Crystal, Symmetry, Functional, Result
NiHf2O5, P-1, r2SCAN+U, calculated bandgap energy 3.1 eV
tetragonal Ti5SiSb2, I4/mcm, DFT-r2SCAN, theoretical density 6.14 g/cc; formation energy ΔE_cp relative to the most competing phases -35 meV per atom; cohesive energy per atom 4.85 eV per atom; total DOS at the Fermi energy 0.79 per eV per atom
cubic Os2Sr2O7(110), Fd-3m, DFT-r2SCAN, surface energy 1.1 J m-2
B3 ZnO, -, the RPA on two polymorphs, RPA correction to the energy relative to the starting structure 0.0 meV per atom; ΔE_RPA relative to the initial structure 0.0 meV per atom; RPA lowering of the energy relative to the starting structure 0.0 meV per atom